First-principles data

MnAs (Pnma, no. 62), under biaxial strain of -1.5% in the (001) plane, other dimensions fixed
functional: PBEsol
remark: doubtful
energy relative to the unstrained cell: 6.948 meV/atom

MgNb2O6 (P-421m, no. 113), [110] axis strained uniaxially by +0.75%
functional: MACE-MPA-0 (machine-learned potential)
energy relative to the unstrained cell: 0.604 meV/atom
uniaxial stress, positive in tension: 2.114 GPa